DFT results

A 2D sheet of TaVMo₂O₁₁ [R3m] (1 layer) was studied in rev-vdW-DF2 (remark: doubtful), where its conduction band minimum below the vacuum level equals 7.54 eV.
Within PBEsol, a Ba atom occupying a Gd lattice site in pyrochlore gadolinium titanate (1 in 8) is found to have a length of lattice vector a of 10.21 Å, an avg. dopant–NN distance (2 neighbors) of 2.457 Å and a lattice volume change on a per-atom basis of 2.609 %.